First-principles data

crystal	space group	system	functional	remark	result
ordered Ta$_{0.5}$Nb$_{0.5}$C	P-6	-	PET-OMat-S (machine-learned potential)	-	softest optical mode frequency at q = 0 (negative if unstable) 124.9 cm⁻¹
Ba1 O12 P4 Sr1	P2/m	+2.25% shear strain between [100] and [010]	PBEsol	-	mean NN distance 1.807 Å; shortest bond length from Sr to its first coordination sphere 2.521 Å; largest Sr–ligand distance in the first coordination shell 2.556 Å
As1 Ba1 Fe2 P1	I4mm	+2.4% uniaxial strain along [110]	PBEsol	-	mean atomic volume 18 Å³/atom
As2Se3	-	sheet	PET-MAD-S 1.6 (machine-learned potential)	doubtful: it relaxed to a cell whose proportions differ from the given one's by over 8%	softest optical mode frequency at q = 0 (negative if unstable) 22.73 cm⁻¹
Gd1 Na1 O2	I4$_{1}$/amd	+3% biaxial strain in the (001) plane	PBE	-	softest optical mode frequency at q = 0 (negative if unstable) 91.64 cm⁻¹
Al3 O6 Y1	R3	on the lattice of InAl3O6	HSE06@PBE	-	calculated minimum vertical band gap 7.282 eV
Mo2 S8 Ta1 W1	Pmm2	-	PBE+D3(BJ)	-	unit-cell parameter a 3.192 Å; cell length b 11.96 Å; lattice parameter c 5.532 Å; density ρ 6.390 g/cm3; mean NN distance 2.411 Å; shortest bond length from S to its first coordination sphere 2.406 Å
Fe1 K1 S1 Se1	Cc	-	MACE-MPA-0 (machine-learned potential)	not the ground state; without LO-TO splitting	highest optical phonon frequency at Γ 373 cm⁻¹